According to HISS, Sc2VZn (P4/mmm) (same cell size and shape as Sc2NbZn) has a density of states within about 0.2 eV of the Fermi level of 0.475 states/eV per atom.

According to r²SCAN, IrPdCuAl (F-43m) (ε_[110] = -0.5%, uniaxial) has a calculated band gap of 0.0 eV.

At the BEEF-vdW level, Cu5Ge (C2/m) shows a volume of 13 Å³/atom.

According to r²SCAN, CaHe2ZrF6 (Fm-3m) has a lattice constant a of 8.539 Å, a density of 2.703 g/cm³ and a mean distance to the nearest neighbour of 2.240 Å.

At the r²SCAN level, CeCo2P2 (I4/mmm) (remark: doubtful; without LO-TO splitting) shows a highest zone-center phonon frequency of 362 cm-1.

According to HISS, Mn3Pb (Pm-3m) (remark: not the ground state) has a bulk modulus of 47 GPa.

According to r²SCAN, silver zinc tin sulfide (I-42m) (biaxially strained by +1% in the (110) plane) has a calculated band gap of 0.6 eV.

According to HSE, BaPtBiO6 (P312) (ε_[11-20] = +0.5%, uniaxial) (remark: doubtful: the cells may differ in a second way, such as a distortion that only some of them made, so their differences needn't come from the stated change) has a volume of 16 Å³/atom.

According to GFN1-xTB (tight binding), ordered In0.25Al0.75P0.75As0.25 (Pmm2) (biaxially strained by +1.5% in the (001) plane) has an energy relative to the unstrained cell of 2.435 meV/atom and a mean in-plane stress, positive in tension of 1.134 GPa.

At the optB88-vdW level, Sr2Ir2GaGe (P4mm) shows a formation energy of -0.5 eV/atom.

According to DFT-LDA, GaAl2P3 (Imm2) has a volume of 20 Å³/atom.

According to r²SCAN, Mg5CdO6 (P-6m2) (same cell size and shape as Mg5ZnO6) has an onset of strong absorption (10 per μm) of 5.371 eV, a reflectance at 589 nm of 8.198 %, a refractive index at 589 nm of 1.802, an extinction coefficient at 589 nm of 0.001, a refractive index at 193 nm of 1.863 and an extinction coefficient at 193 nm of 0.316.

According to r²SCAN, Al3PAsSb (C222_1) has a volume of 24 Å³/atom.

At the r²SCAN level, MnWV4 (F-43m) shows a lowest optical phonon at the zone centre (negative if imaginary) of 165.1 cm⁻¹.

At the WC level, ScAlSi (Cmcm) shows a density of states within about 0.2 eV of the Fermi level of 0.320 states/eV per atom.

According to PET-OMat-S (machine-learned potential), NaAgH3 (I4/mmm) (remark: without LO-TO splitting) has a highest zone-center phonon frequency of 1258 cm-1.

At the sX-LDA level, Cs2RbI3 (P-3m1) (same cell size and shape as Cs2RbBr3) shows a calculated band gap of 4.6 eV.

According to DD-RSH-CAM, ordered Ag2AuTa0.5Nb0.5Se1.5S2.5 (Pm) has a calculated band gap of 2.7 eV.

At the r²SCAN level, KLiPdCl6 (P312) (-2.4% (11-20) biaxial strain, out-of-plane dimension fixed) shows an energy relative to the unstrained cell of 3.781 meV/atom and a mean in-plane stress, positive in tension of -1.009 GPa.

According to r²SCAN, Na4RaP2 (R-3m) has a hole mass (harmonic mean over directions) of 0.444 m_e.

According to GGA-PBEsol, RuPtRhAl3 (Amm2) has a volume of 14 Å³/atom.

At the HSE level, NaLiMgS2 (P3m1) shows a calculated band gap of 4.0 eV.

At the r²SCAN level, SbB4P3As2 (R3m) (at 6 GPa) (remark: without LO-TO splitting) shows a highest zone-center phonon frequency of 807 cm-1.

According to r²SCAN, VMnAl2 (F-43m) (-2% uniaxial strain along [110]) (remark: without LO-TO splitting) has a highest zone-center phonon frequency of 437 cm-1.